Computed values

| formula | space group | system | method | remark | result |
|---|---|---|---|---|---|
| Al4 As2 Bi1 Ga8 Sb9 | Pm, #6 | closely spaced dopants | CAM-B3LYP+SOC | doubtful: it includes the strain energy of another functional's geometry | pairwise interaction energy ΔE_int (positive = repulsive) 0.007 eV |
| L12 titanium trialuminide | Pm-3m, #221 | substitutional Pt on the Al site, 1 in every 24 substituted | r2SCAN | - | electronic DOS in a window of about ±0.4 eV centered on the Fermi energy 0.459 states/eV per atom |
| delta-Pd2Al3 | - | (10-10)-oriented surface, 18.2 Å thick film | PBEsol | - | work function 4.6 eV |
| TiHf8 | P6/mmm | - | r2SCAN | - | electronic DOS in a window of about ±0.4 eV centered on the Fermi energy 0.886 states/eV per atom |
| anatase titania | I4_1/amd, #141 | substitutional As on the O site, 1 in every 20 substituted | HSE06 | - | substitution energy 7.7 eV |
| Al5 O36 Sc3 Y16 | P1, #1 | - | r2SCAN | - | electron effective mass m* 0.61 m₀ |
| Hf1 In6 Ti5 | Immm, #71 | neutral missing In atom (next to 2 Hf, 4 In and 6 Ti), 36-atom host supercell, chemical potentials taken from the elemental phases | PBEsol | - | E_f 2.3 eV |
| o-MAX TiMo2AlC2 | - | substitutional vanadium on the Mo site, V doping level: 25% | HSE06 | - | electronic DOS in a window of about ±0.4 eV centered on the Fermi energy 0.334 states/eV per atom |
| Ge1 La8 P3 Te4 | R-3m, #166 | substitutional I on the Te site (site 1 of 2), 1 in every 8 substituted | SCAN | - | electronic DOS in a window of about ±0.4 eV centered on the Fermi energy 0.392 states/eV per atom |
| Se4 Ti1 Zr1 | P2/m, #10 | substitutional Sn on the Se site (next to 1 Ti and 2 Zr), 1 in every 16 substituted | MS-B86bl | doubtful: it includes the strain energy of another functional's geometry | substitution energy 2.4 eV |
| TiCoGa2 | - | (001) film, about 9 Å thick (on the ordered crystal's own axes) | PBEsol | - | cell length a 3.962 Å; b 9.120 Å; nearest-neighbor distance averaged over all atoms 2.407 Å; thickness d from the bottommost to the topmost atom 8.510 Å |
| Al1 Ga1 O3 | Cm, #8 | substitutional Hg on the Ga site (site 2 of 3), 1 in every 9 substituted | PET-OMat-S (machine-learned potential) | - | substitution energy 5.1 eV |